Calculated properties

According to r²SCAN, In3AlGa2N6 (space group Cm) (remark: doubtful: it includes the strain energy of another functional's geometry) has an energy of mixing from InGaN2 and InAlN2 in the Cm structure of -1.781 meV/atom.
At the GGA-PBE level, In3Al2GaN6 (space group Cm) (remark: doubtful: it includes the strain energy of another functional's geometry) shows an energy of mixing from InGaN2 and InAlN2 in the Cm structure of -6.343 meV/atom.